First-principles data

O1-NiO2 (space group P-3m1, trigonal), +1.12% shear strain between [11-20] and [1-100] by r2SCAN+rVV10 (remark: doubtful) -> hole eff. mass (directional harmonic avg.) 3.540 m₀
Ca3CdS4 (space group Pmmm, orthorhombic) by EV93 (remark: doubtful) -> hole eff. mass (directional harmonic avg.) 1.614 m₀
BeCdHgSe3 (space group P3m1), +1% biaxial strain in the (0001) plane, other dimensions held by r²SCAN -> hole eff. mass (directional harmonic avg.) 0.210 m₀, E_strained − E_unstrained 1.554 meV/atom, average in-plane stress (σ_xx + σ_yy)/2 (tensile > 0) 1.097 GPa
Cs2InCl5 (space group P4/mmm, tetragonal) by TPSS (remark: doubtful) -> hole eff. mass (directional harmonic avg.) 1.999 m₀